Computed values

- LuNiGa₄ (Cmcm), (100)-oriented surface, LuNiGa₄-terminated, with LuNiGa₄ beneath: r2SCAN meta-GGA γ_surf 1.23 J/m2
- La₅O₂NS₄ (C2/m), promethium on the lanthanum site, crystallographic site 4i, (x, y, z) = (0.08, 0, 0.59): HSE06 hybrid DFT (remark: 4f levels left out) charge-state transition level (0/1+) referenced to the VBM 0.12 eV, charge-state transition level (0/1+) under the CBM 2.15 eV
- Sm₃Os (Pnma), (100)-oriented surface, terminated by 2 Sm, with Os beneath: r2SCAN meta-GGA work function 2.71 eV
- Cs₂HfF₆ (P3̄m1), scandium on the hafnium site: r²SCAN with HSE06 band edges (remark: further charges may be stable) unpaired electron number in the q = 0 state 1, unpaired electron number in the q = -1 state 0.00
- Na₃AsS₃ (P2₁3), sulfur self-interstitial: r²SCAN with HSE06 band edges (remark: further charges may be stable) charge-state transition level (1+/2+) referenced to the VBM 0.35 eV, charge-state transition level (1+/2+) under the CBM 3.08 eV, charge-state transition level (0/1+) referenced to the VBM 0.52 eV, charge-state transition level (0/1+) under the CBM 2.91 eV, charge-state transition level (2-/0) referenced to the VBM 2.67 eV, charge-state transition level (2-/0) under the CBM 0.77 eV
- β-Ga₂O₃, diffusion of the Cl(O)-Va(O) complex, 1+ charge state: RPA+ on HSE06's orbitals (remark: The program warned of gap_may_close; this method missed its lab check) migration energy along the [0 1 0] direction 4.02 eV
- Cr₅B₃ (I4/mcm), (001)-oriented surface, B-terminated, with 2 Cr beneath: r2SCAN meta-GGA work function 5.38 eV; vs experiment: Cr5B3 (I4/mcm): work function = 2.72 eV (extrapolated to 0 K from linear high-temperature dependence)
- clinopyroxene ZnSiO₃, self-trapped hole polaron: r2SCAN meta-GGA EST 0.60 eV, energy level above the valence band maximum 1.96 eV, energy cost of the lattice distortion 1.36 eV, migration barrier 0.19 eV
- ordered Mg₀.₅Zn₀.₅Se (Pmc2₁), (010)-oriented surface, ZnSe-terminated, with MgSe beneath: r²SCAN+rVV10 displacement of surface zinc atoms away from the middle of the slab -0.58 angstrom, displacement of surface selenium atoms away from the middle of the slab 0.17 angstrom
- TiNiGa (P6̄2m), (112̄0)-oriented surface, terminated by 2 Ti, with Ga beneath: r2SCAN meta-GGA work function 4.06 eV
- LaAl (Cmcm), (100) surface, ending in La over 2 Al: r2SCAN meta-GGA displacement of surface lanthanum atoms away from the middle of the slab -0.09 angstrom
- ordered MgTe₀.₂₅Se₀.₇₅ (R3m), (112̄0)-oriented surface, Mg₄TeSe₃-terminated, with Mg₄TeSe₃ beneath, from the bulk band edges: r²SCAN+rVV10 CBM depth below vacuum 3.44 eV